Simulation summary

At the RPBE level, the vacancy complexed with Ag on a lattice site (Va_{Co}–Ag_{Co}) in alpha-Co (at the lowest point of the migration energy curve) shows a site-projected magnetic moment at the solute, μ_solute of 0.0 Bohr magnetons and a defect-induced change in total magnetic moment of -2.9 Bohr magnetons.

According to GGA-PBEsol, Si on a lattice site (Si_{Ni}) in Ni (Fm3̄m) has a site-projected magnetic moment at the solute, μ_solute of 0.0 Bohr magnetons and a defect-induced change in total magnetic moment of -2.9 Bohr magnetons.

At the GGA-PBEsol level, vanadium on a lattice site in fcc Au shows a site-projected magnetic moment at the solute, μ_solute of 2.2 Bohr magnetons and a defect-induced change in total magnetic moment of 3.1 Bohr magnetons.

At the r²SCAN level, Ge on Ti's site next to a vacancy of Ti in alpha-Ti (P63/mmc) (in the lowest form on its migration path) shows a site-projected magnetic moment at the solute, μ_solute of 0.0 Bohr magnetons and a defect-induced change in total magnetic moment of 0.9 Bohr magnetons.

At the r²SCAN level, the vacancy complexed with Co on a lattice site (Va_{Ru}–Co_{Ru}) in hcp Ru (at the lowest point of the migration energy curve) shows a site-projected magnetic moment at the solute, μ_solute of 1.7 Bohr magnetons and a defect-induced change in total magnetic moment of 1.8 Bohr magnetons.

According to r²SCAN, the vacancy complexed with vanadium on a lattice site in α-Al (at the lowest point of the migration energy curve) has a site-projected magnetic moment at the solute, μ_solute of 1.6 Bohr magnetons and a defect-induced change in total magnetic moment of 1.7 Bohr magnetons.

According to RPBE, the vacancy complexed with Co on a lattice site (Va_{Ir}–Co_{Ir}) in fcc Ir (Fm3̄m) (at the lowest point of the migration energy curve) has a site-projected magnetic moment at the solute, μ_solute of 1.6 Bohr magnetons and a defect-induced change in total magnetic moment of 1.9 Bohr magnetons.

At the RPBE level, Ni on a lattice site (Ni_{Pt}) in Pt (Fm3̄m) shows a site-projected magnetic moment at the solute, μ_solute of 0.9 Bohr magnetons and a defect-induced change in total magnetic moment of 4.1 Bohr magnetons.

According to GGA-PBEsol, Co on Ta's site in Ta (Im-3m) has a site-projected magnetic moment at the solute, μ_solute of 0.0 Bohr magnetons and a defect-induced change in total magnetic moment of 0.0 Bohr magnetons.

According to GGA-PBEsol, the vacancy complexed with Co on a lattice site (Va_{W}–Co_{W}) in W (Im3̄m) (at the lowest point of the migration energy curve) has a site-projected magnetic moment at the solute, μ_solute of 1.2 Bohr magnetons and a defect-induced change in total magnetic moment of 1.4 Bohr magnetons.